Calculated properties

PBEsol on HSE06 geometries gives a vacancy of Si in diamond cubic Si (Fd-3m) (charge -1, spin 1/2, about C2v symmetry, nucleus: Si with 4 Si at 2.36 to 2.38 Å, 4.05 Å from the atom with the most spin, mean of 2 alike) (remark: not the lowest state that a search found; the ground state is unsure) a spin density integrated over the atom's Voronoi cell of 0.026 electrons. transition-state theory on optB88-vdW//r2SCAN+rVV10 predicts that NH3 adsorbed on a full inhibitor layer of acetic acid (bound by AcOH → C2H3O2* + ½ H2; 7.6 per nm²) on bare Ru(0001) (1.57 nm² cell, gas at 10 Pa) (remark: r2SCAN+rVV10 missed its lab check on layers' densities and losses; includes a rearrangement of the surface) has a log₁₀ of the equilibrium fractional surface coverage of the undissociated molecule at 250 °C, reactions excluded of -11.0. ωB97M-V//r2SCAN+rVV10 gives Hf(NMe2)4 adsorbed on hydroxylated monoclinic HfO2(001), with 7.6 bridging OH per nm² (coverage 0.95 per nm², reacted: HfC8H25N4 (with H from the surface, on Hf and O)) (remark: not checked against measurements; other products may be lower) an adsorption energy of the reacted state relative to the gas-phase molecule (negative if exothermic) of -3.23 eV. PBEsol on r2SCAN geometries predicts that slip by 1/2[110] on the (001) plane in PbSe (Fm3̄m) (between atomic planes 3.09 Å apart) (remark: not checked against measurements) has an unstable stacking fault energy γ_usf with relaxation only normal to the slip plane of 306 mJ/m².